Simulation summary

| crystal | case | method | remark | O 1s binding energy shift without final-state effects, relative to the O average in the defect-free film [eV] | initial-state contribution to the O 1s binding energy shift, referenced to the same atom with no defect present [eV] |
|---|---|---|---|---|---|
| amorphous InGaZnO4 of low density (5.24 g/cm³) | O atom (bonded to 1 In, 1 Ga and 1 Zn; 2.68 Å from the defect) at an O vacancy holding two H (charge 0; as two H on metals; the missing O was bonded to 2 Ga and 2 Zn; nearest metals Ga at 1.8 Å, Zn at 2.1 Å, Ga at 2.7 Å, Zn at 2.7 Å and Zn at 3.6 Å) | r2SCAN | not checked against measurements; a learned potential made the glass; includes a lasting rearrangement of the glass; with the core hole its sign may differ | 0.21 | 0.13 |